DFT results

V_O + N near the interface of a-SiO2 on a-InGaZnO4 (6.3 Å from interface 2 on the amorphous InGaZnO4 side) was studied in HSE06 (remark: one site in one model; the glass itself may hold the carrier; includes a wider rearrangement of the stack; an unsure charge correction; its depth differs with its charge; this method missed its lab check), where its E(+5/+4) − EV, with EV of amorphous InGaZnO4 equals 1.64 eV and its E(+4/+3) − EV, with EV of amorphous InGaZnO4 equals 1.82 eV.